Simulation summary

r²SCAN run on B1 titanium(IV) carbide, under uniaxial strain of -0.5% in the [110] direction finished: mean density of states in a window of roughly ±0.2 eV centred on E_F = 0.126 states/eV per atom, total energy per atom referenced to zero strain = 0.360 meV per atom, uniaxial stress (+ tensile, − compressive) = -2.229 GPa